Calculated properties

When Y₄NiSeS₂ in P2/m is calculated with DFT (r2SCAN), the mean Bader charge (Y) is 1.71 e, the mean Bader charge (Ni) is -2.05 e, the mean Bader charge (Se) is -1.56 e and the mean Bader charge (S) is -1.61 e.

When La₃Pd₄Zn₂ in C2/m is calculated with DFT (r2SCAN), the field gradient Vzz (Zn) is 7.98 ×10²¹ V/m², the field gradient's asymmetry (Zn) is 0.19, the quadrupole coupling size (Zn) is 23.6 MHz and the highest NQR line (Zn) is 7.01 MHz.

We ran r2SCAN+rVV10 on CrTiSe₄ in P2/m and found that its electrons per atom (filled shells, Cr 3d) is 4.8, its band centre from the Fermi level (filled shells, Cr 3d) is -2.13 eV, its electrons per atom (filled shells, Ti 3d) is 2.7, its band centre from the Fermi level (filled shells, Ti 3d) is -2.63 eV, its electrons per atom (filled shells, Se 4p) is 4.4 and its band centre from the Fermi level (filled shells, Se 4p) is -2.71 eV.

We ran DFT (r2SCAN) on CuAgAl₂ in Cmcm and found that its volume is 15 Å³/atom.